Simulation summary

- CNC(CH3)NCHO on Ir(111): rev-vdW-DF2 d_min(C–Ir), adsorbate C to surface Ir 1.98 Å, d_min(N–Ir), adsorbate N to surface Ir 2.10 Å, d_min(O–Ir), adsorbate O to surface Ir 2.10 Å, max. C-N bond length (adsorbate) 1.41 Å, r(C–C) within the adsorbate 1.50 Å, d(C–O) in the adsorbate 1.26 Å
- CH3CHNCH3(ads) on IrAl(110) with Al/Ir termination: rev-vdW-DF2 d_min(C–Ir), adsorbate C to surface Ir 2.15 Å, d_min(N–Al), adsorbate N to surface Al 1.94 Å, d_min(N–Ir), adsorbate N to surface Ir 2.20 Å, r(C–C) within the adsorbate 1.52 Å, max. C-N bond length (adsorbate) 1.49 Å